[r2SCAN meta-GGA] TlZnCl3 (space group C2/m), (001) surface plane, film thickness 4.9 Å: electron affinity = 2.7 eV
[r2SCAN meta-GGA] CdHgZnSe3 (space group Cm), (010) surface plane, film thickness 4.2 Å: electron affinity = 3.8 eV
[optPBE-vdW] Ga2SiSe (space group I-42d), (110) surface plane, film thickness 6.0 Å: electron affinity = 4.9 eV
[DFT (PBEsol)] CaBi2S4, neutral V_{S} (6-fold site) in a sheet, 28-atom host supercell (remark: doubtful): electron affinity = 5.2 eV
[DFT-LDA] CaAlAsO (space group P63mc), (11-20) surface plane, film thickness 9.7 Å: electron affinity = 2.7 eV
[HSE06 hybrid DFT] Ge5SSe3Te (space group R3m), (11-20) surface plane, film thickness 5.9 Å: electron affinity = 4.1 eV
[HISS] ZnTe (space group P6422), (11-20) surface plane, film thickness 5.0 Å: electron affinity = 3.5 eV; vs experimental value: ZnTe (F-43m): electron affinity = 3.5 eV (approximate value)
[HSEsol+SOC] In4Se3S, Ga_{In} (site 1 of 4) in a sheet, 25% Ga substitution: electron affinity = 4.2 eV